rev-vdW-DF2 gives H2(ads) on (Al,Rh)-terminated RhAl(110) with I preadsorbed at 4.9 nm⁻² (simulation cell of 1.01 nm² in the surface plane) (remark: this method missed its lab check on clean surfaces; it may split as it lands) a change in E_ads with respect to the pristine surface (positive = less strongly bound) of 0.37 eV. HSE06 (relaxed in HSE06) gives a-InGaZnO (In:Ga:Zn = 4:2:3) with one O atom replaced by Cl (O site originally coordinated by two Ga at 1.89 and 1.92 Å and two In at 2.29 and 2.30 Å) (remark: a learned potential made the glass; not checked against measurements; one site in one model; may include the glass's own relaxation) a Fermi level, counted upwards from the conduction band minimum, at which the ion takes two electrons and parts into a neutral O vacancy and a distant ion (charge +1) of 0.48 eV. rev-vdW-DF2 predicts that MoI4 adsorbed on the Si-terminated Mo3Si(110) surface precovered with 8.9 Si atoms/nm² (simulation cell of 1.35 nm² in the surface plane) has a d(Mo_ads–Si_surf), shortest of 2.48 angstrom, a minimum Mo(ads)-Mo(surf) bond distance of 3.33 angstrom, a d(I_ads–Si_surf), shortest of 2.70 angstrom, a d(I_ads–Mo_surf), shortest of 2.93 angstrom and a d_max(Mo-I) within the adsorbate of 3.00 angstrom. ωB97M-V/C-PCM//B3LYP-D4 gives the MoO2(OH)-OMoO2OH + 2 HF reaction (aqueous, Mo-O cleavage, MoO3 cluster model) (route starting with metal binding of the new group, in 1 M pre-associated etchant with 3 extra explicit solvent waters) (remark: this method missed its lab check; a lower path may exist; the metal has fewer neighbors than in many solids, so may react far more easily than its film; the metal may hold too few waters; ωB97M-V's barriers on metals are below measured ones; forms with a further bridge, which can be much lower, were left out) a ΔG‡ at 25 °C (maximum rise in G from the reactants or any prior minimum) of 35.0 kJ mol⁻¹ and a log10 of the reaction rate per bond in 1/s from the Eyring equation at 25 °C with the preassociated etchant complex at 1 M of 6.7. HSE06 on r²SCAN+rVV10 geometries gives Mg/Ta co-doped orthorhombic Pbcn HfO2 with 3.12% Mg and 6.25% Ta on the cation sites (fully relaxed, single Hf29Ta2MgO64 SQS) (remark: not checked against measurements) a relative energy (polar Pca2_1 phase = 0) of -16.2 meV per formula unit. r²SCAN+rVV10 predicts that a (001) slab in vacuum with 6 cation layers cleaved from bulk α-PbO2-type TiO2 (space group Pbcn) (orientation referred to a 4.5 Å × 5.5 Å × 4.9 Å cell, 2×1 periodic cell, after adsorption of 2 HF per 50 Å² on each face) (remark: the same calculation in HSE06 missed its lab check; sensitive to the arrangement of H; the k-mesh can miss a band edge) has an average bulk-referenced IP of the two surfaces of 8.03 eV. PBEsol on r²SCAN geometries gives La migration by the vacancy mechanism in CuAl2 (space group I4/mcm) (on Al's site, paired with a vacancy of Al, rich limits set by the pure elements or spontaneous vacancies, ignoring other compounds) (remark: the same calculation in r2SCAN missed its lab check; an upper bound; diffusion in real samples may be far faster) an activation energy of diffusion with equilibrium vacancies, Cu-rich of 1.72 eV and an activation energy of diffusion with equilibrium vacancies, Al-rich of 1.98 eV. optB88-vdW//rev-vdW-DF2 predicts that CH3CH(CH2)O adsorbed on Si/Ti-terminated Ti5Si3(0001) (remark: the same calculation in rev-vdW-DF2 missed its lab check; the program warned about an electronic state; some starts fell apart, so it may be short-lived) has a formation energy referenced to gas-phase CH4, H2O and H2 of -0.05 eV.